crystal  space group  method  result  observed
Ba5 O2 P2  Ima2  r2SCAN+rVV10  ρ 4.68 g/cm3; decomposition energy (negative if stable) 20 meV per atom; E_coh 4.60 eV per atom  -
Ag1 Sc2 Zr1  Fm-3m  r²SCAN  ρ 5.55 g/cm3; decomposition energy (negative if stable) 203 meV per atom; E_coh 4.10 eV per atom; electronic density of states at the Fermi level N(E_F) 0.52 per eV per atom  -
CdI2-type TiTe2  -  optB86b-vdW  ρ 6.34 g/cm3; decomposition energy (negative if stable) -28 meV per atom; electronic density of states at the Fermi level N(E_F) 0.50 per eV per atom  density = 6.28 g/cm³
Th2SiCl2  P-3m1  r2SCAN+D4  ρ 6.58 g/cm3; decomposition energy (negative if stable) -25 meV per atom; electronic density of states at the Fermi level N(E_F) 0.41 per eV per atom  -